Within GGA-PBEsol, Al$_{4}$As$_{4}$InP [R3m] is found to have a reciprocal of the direction-averaged inverse hole effective mass of 0.242 mₑ, an isotropic shear modulus μ (Hill approximation) of 37.23 GPa, a Young's modulus (Voigt–Reuss–Hill average) of 95.05 GPa, an elastic constant C$_{11}$ of 127.4 GPa and an elastic constant C$_{12}$ of 45.80 GPa.
Within r2SCAN+rVV10, Bi$_{2}$GeSeTe$_{3}$ [R3m] is found to have a volume of 31 Å3/atom.
Within GGA-PBEsol, Ca2MgN2 [C2/m] (remark: without LO-TO splitting) is found to have an ω$_{max}$(Γ) of 558 cm^-1.
Within revPBE0, CuAu-ordered copper indium disulfide is found to have a calculated E$_{gap}$ of 1.9 eV. In the lab, CuInS2 (chalcopyrite, I-42d) shows a band gap of 1.5 eV (298 K).
C$_{4}$MoSi$_{2}$W [P3m1] was studied in PBEsol+DMFT, where its largest paramagnetic-state d-shell local moment at long times equals 0.161 μB, its largest instantaneous d-electron local moment equals 1.724 μB and its quasiparticle mass enhancement equals 1.079.
Within mBEEF, Al$_{2}$CLa$_{6}$O [Fm$\bar{3}$m] is found to have a volume of 27 Å3/atom.
GeLa$_{2}$Rh$_{3}$ [R$\bar{3}$m] was studied in vdW-DF2, where its formation energy from the elements equals -0.8 eV/atom.
AlB$_{2}$InN$_{4}$ [Pm] was studied in PET-MAD-S 1.6 (machine-learned potential), where its volume equals 9 Å3/atom.
Al$_{3}$As$_{4}$In$_{2}$Sb [R3m] was studied in optB88-vdW (remark: doubtful: it includes the strain energy of another functional's geometry), where its formation energy from the elements equals -0.3 eV/atom.
F$_{6}$FeInSr [P3m1] was studied in GGA-PBEsol, where its volume equals 14 Å3/atom.
Within PET-OMat-S (machine-learned potential), AsBe$_{2}$P$_{3}$Si$_{2}$ [C2] is found to have a formation energy from the elements of -0.3 eV/atom.
B1 yttrium(III) nitride (under uniaxial strain of -1.5% in the [001] direction) was studied in GGA-PBEsol, where its lowest zone-centre optic mode frequency (negative when imaginary) equals 160.8 cm^-1.
Within HSE, Al$_{3}$Rh$_{2}$ [P$\bar{3}$m1] (remark: without LO-TO splitting) is found to have an ω$_{max}$(Γ) of 348 cm^-1.
Within HSEsol, P$_{2}$Pd$_{2}$Ta [P$\bar{3}$m1] is found to have a volume of 15 Å3/atom.
Within GGA-PBEsol, Ag$_{2}$Au [I4/mmm] is found to have a DOS within ~0.2 eV of E$_{F}$ of 0.284 states/eV per atom and a mean magnitude of the group velocity on the Fermi surface of 11.57 10⁵ m/s.
InB2P3 [P3m1] was studied in GGA-PBEsol, where its calculated E$_{gap}$ equals 0.0 eV.